Q: What does PBEsol ΔSCF on r2SCAN+rVV10 geometries give for a C atom (bonded to 2 H, O and C; one of 4 alike) of intact adsorbed Hf(OEt)4 on hydroxylated α-cristobalite SiO2(101) (single silanols, 4.9 OH/nm²) (adsorbed at an areal density of 0.61/nm²) (remark: its lab check passed, but had no case like this; at best metastable, as a reacted form is lower)?
A: The core-level C 1s binding energy (from the vacuum level of the adsorbate-free surface, calibrated to one measured line) is 291.39 eV.

Q: What does r2SCAN give for interstitial Co in BN [F-43m]?
A: The Bader charge of the Co atom (defect charge +3) is 0.90 e, the Bader charge of the Co atom (defect charge +2) is 0.74 e, the Bader charge of the Co atom (defect charge +1) is 0.52 e, the Bader charge of the Co atom (defect charge 0) is 0.36 e and the Bader charge of the Co atom (defect charge -1) is 0.03 e.

Task: estimate the HSE06 result for vanadium replacing Ge in cristobalite-like GeSe2 [I-42d, #122] (remark: less sure for a partly filled d or f shell; the host's gap may be too narrow; this method missed its lab check).
Answer: transition level above valence band (0/-1) 1.07 eV and transition level below conduction band (0/-1) 1.40 eV

Task: estimate the PBEsol on r2SCAN geometries result for one impact of a neutral 48 eV Ar atom on (0001) face of graphite (incident along the normal, on a line that passes 0.08 Å from C at the top and 1.36 Å from C at the top, slab at 0 K, at the moment of the greatest force on the projectile) (remark: not checked against measurements; one trajectory, not a mean).
Answer: potential energy (relative to the slab at rest and the projectile far away) 20.75 eV

Q: What does HSE06 on r2SCAN geometries give for an O atom (bonded to 1 Ga and 2 Zn; 3.08 Å from the defect) at an O vacancy (charge +2; the missing O was bonded to 2 Ga and 1 Zn; nearest metals Zn at 2.6 Å, Ga at 2.9 Å, Ga at 3.0 Å, Ga at 3.1 Å and Ga at 3.2 Å) in amorphous GaZnO_x (Ga/Zn = 2/1) (remark: such values missed their lab check; a learned potential made the glass; the sign means little, as η is near 1)?
A: The quadrupole coupling C_Q of ¹⁷O is 4.91 MHz.

Task: estimate the scalar-relativistic MP2 result for an isolated system of one neutral bromine atom and one neutral hafnium atom (lowest state found, E(AB) − E(A) − E(B)) (remark: not checked against measurements).
Answer: interaction energy (0.35 Å apart) 8642.6 eV, interaction energy (0.6 Å apart) 1565.6 eV, interaction energy (0.7 Å apart) 866.9 eV, interaction energy (0.8 Å apart) 513.5 eV, interaction energy (0.9 Å apart) 318.1 eV and interaction energy (1 Å apart) 201.6 eV

Task: estimate the DD-PBE0 result for a single F-for-O substitution in amorphous-phase InGaZnO4 (nearest neighbors of the original O atom: Zn (1.97 Å), Ga (2.01 Å), In (2.11 Å), In (2.54 Å), E_F = E_C, vs. ½F2 and ½O2) (remark: a learned potential made the glass; not checked against measurements; one site in one model).
Answer: formation energy (charge +1) -0.71 eV

Q: What does PBEsol give for polar orthorhombic (Pca21) ZrO2 ((001) film at +2% biaxial strain, uniform polarization reversal with oxygen crossing the cation planes, through Pbcm) (remark: not checked against measurements)?
A: The switching barrier is 140.4 meV per formula unit and the spontaneous polarization (half the charge switched along c) is 69.5 μC/cm².